Calculations on Si: silicon with 2 B and 1 N added, and 2 Si removed, in charge state −1, structure 2b5979 with PBEsol yield an energy relative to the starting structure of -2.01 eV.
Calculations on HfO2: polar orthorhombic HfO2 with 1 C, 1 Ti and 1 H added, and 1 Hf removed, in charge state +1, structure e1f27e with PBEsol yield an energy relative to the starting structure of -0.27 eV.